Simulation summary

B1 C1 V2, slab cut parallel to the (110) plane, roughly 8 Å in thickness, a {100} face of the cubic parent, outermost vanadium substituted with chromium
functional: LDA
work function φ: 5.1 eV

InGaSeTe, Ge substituting for Ga in a sheet, 1 in 9
functional: GGA-PBEsol
remark: doubtful
work function φ: 4.6 eV

Ag1 Ca2 Si1, slab cut parallel to the (010) plane, film thickness ~8 Å, plane indexed on the ordered lattice
functional: LDA
work function φ: 3.1 eV

nickel subsulfide, slab cut parallel to the (10-11) plane, thickness ~8 Å, Cr replacing the outermost Ni atoms
functional: GGA-PBE
work function φ: 3.9 eV

In1 Sn1 (C2/m), (010) face, thickness t = 6.6 Å
functional: optB88-vdW
work function φ: 4.2 eV

MgRuN2 (R3m), (11-20) surface, 6.5 Å film
functional: GGA-PBE
work function φ: 3.9 eV

S3 Se4 Sn2 Te1 Ti2, two-dimensional (2D) nanosheet
functional: GGA-PBE
remark: doubtful
work function φ: 5.7 eV

Bi1 In1 Ir1 (F-43m), (110) face, thickness t = 4.6 Å
functional: LDA
work function φ: 4.6 eV

N2 Ti1 Zr1 (R-3m), (10-10) face, thickness t = 5.4 Å
functional: GGA-PBE
work function φ: 3.8 eV

iron diantimonide (Pnnm), (001) face, thickness t = 7.8 Å
functional: r²SCAN
remark: doubtful
work function φ: 4.4 eV

Hg3 Li1, slab cut parallel to the (0001) plane, thickness ~7 Å, Zn replacing the outermost Hg atoms
functional: AM05
work function φ: 2.9 eV

Ge1 Pt2 Si1 (Pmn2<sub>1</sub>), (100) face, thickness t = 5.5 Å
functional: GGA-PBE
work function φ: 4.8 eV

vanadium dioxide(R), (100) face, thickness t = 11.5 Å
functional: LDA
work function φ: 6.0 eV
measured: VO2 (P21/c): work function = 4.81 eV

N2 Ti1 W1 (P-3m1), (10-10) face, thickness t = 4.9 Å
functional: GGA-PBEsol
work function φ: 4.3 eV

MoSi2-type Hf<sub>2</sub>Cu, (110) face, thickness t = 8.8 Å
functional: LDA
work function φ: 4.2 eV

S1 Se1 Tl1 Yb1 (R3m), (11-20) face, thickness t = 6.3 Å
functional: GGA-PBE
work function φ: 4.6 eV

LuGa3, (111) film, about 10 Å thick, with Tl for the outermost Ga
functional: GGA-PBEsol
work function φ: 3.9 eV

C2 N1 Ta1 Zr2 (I4/mmm), (001) face, thickness t = 20.5 Å
functional: LDA
work function φ: 2.9 eV

fcc cobalt, (001) face, thickness t = 5.2 Å
functional: vdW-DF-cx
work function φ: 4.6 eV
measured: Co (fcc, Fm-3m): work function = 5 eV

Ag3 Zn1 (P6<sub>3</sub>/mmc), (0001) face, thickness t = 4.6 Å
functional: r²SCAN
remark: doubtful
work function φ: 4.3 eV

Co2 Fe1 Ni1 (P4/mmm), (110) face, thickness t = 5.2 Å
functional: GGA-PBEsol
work function φ: 4.8 eV

ScBiSb2Se6, Cd substituting for Sc in a sheet, 1 in 4
functional: r²SCAN
remark: doubtful
work function φ: 6.1 eV

Bi1 Sb1 Se1 Te2, Sn replacing Sb in a sheet, 1 out of 4
functional: HSE
remark: doubtful: a missing or small moment may come from starting with too little spin, or none
work function φ: 4.9 eV

NiIn2 (I4/mcm), (101) surface, 6.3 Å film
functional: GGA-PBE
work function φ: 4.2 eV

gallium selenide, Pb replacing Ga in a sheet, biaxial ε<sub>∥</sub> = +2%, doping level 1 in 18
functional: GGA-PBEsol
work function φ: 4.5 eV

Ru3 Sb1 (Pm-3m), (111) face, thickness t = 4.5 Å
functional: r²SCAN
work function φ: 4.4 eV

TiS2, Al substituting for Ti in a sheet, 8.33% Al
functional: GGA-PBEsol
work function φ: 6.1 eV

rock-salt indium nitride (Fm-3m), (001) face, thickness t = 11.8 Å
functional: LDA
work function φ: 4.7 eV

Ag1 Cu1 Zr4 (C2/m), (100) face, thickness t = 11.4 Å
functional: r²SCAN
work function φ: 3.9 eV

Pd1 Sn1 (Pnma), (100) face, thickness t = 6.2 Å
functional: GGA-PBE
work function φ: 4.2 eV

NbP (I41md), (110) surface, 5.9 Å film
functional: GGA-PBEsol
work function φ: 3.9 eV

Cu3 Ni1 (Pmmm), (110) face, thickness t = 8.3 Å
functional: GGA-PBEsol
work function φ: 4.9 eV